- NaGeBiTe3 (P3m1, trigonal), (11-20)-oriented surface, 4.3 Å thick layer: HSE06 hybrid DFT IP 4.96 eV
- CoCu4, (0001) thin film, slab thickness ca. 10 Å, Miller indices {111} in the underlying cubic lattice, Ag substitution at the outermost Cu positions: MS-B86bl (remark: doubtful) vacuum work function 4.55 eV
- Sr2CaAg6, (10-10) film, about 7 Å thick ({11-20} on the underlying hexagonal axes): r2SCAN meta-GGA (remark: doubtful: the k-mesh, or the interpolation on it, may be too coarse) vacuum work function 3.36 eV
- Mg2YAu2 (I4/mmm), (100) surface, 4.0 Å film: HSE06 hybrid DFT theoretical bandgap energy 0.00 eV
- Ge5Si2 (R3m), neutral Ge vacancy (site 3 of 10), 42-atom cell, Si-rich: DFT (PBEsol) (remark: doubtful: a label or description may not fit the structure that was computed) defect formation energy 2.19 eV
- HfZrSi2 (P4/mmm, tetragonal), (110)-oriented surface, 5.3 Å thick layer: DFT (PBEsol) surface energy 1.25 J/m²
- Zr2TiMoC4 (C2/m, monoclinic), Zr_{Ti} (q = 0) center, pure-element reservoirs, 32-atom supercell: PET-OMat-S (machine-learned potential) defect formation energy 0.14 eV
- MnS2 (manganese disulfide) (P6_3mc, hexagonal), two-dimensional crystal, 1 monolayer: rev-vdW-DF2 cleavage energy 0.35 J/m²
- MgPt2Ni (I4/mmm, tetragonal), (100)-oriented surface, 3.9 Å thick layer: DFT (PBEsol) max. atomic spin moment m_s 0.000 Bohr magnetons
- L10 VPt, (110)-oriented surface, 5.7 Å thick layer: HSE06 hybrid DFT DOS near E_F (about ±0.2 eV) 0.856 states/eV per atom
- Fe8Al (I4/mmm, tetragonal): DFT (PBEsol) DOS near E_F (about ±0.4 eV) 1.005 states/eV per atom, spin polarization near E_F 25.37 %, max. atomic spin moment m_s 2.139 Bohr magnetons
- MgHgTe2 (I-42d), Cl substituting for Te, 1 in 20: DFT (PBEsol) (remark: doubtful) substitution energy -0.56 eV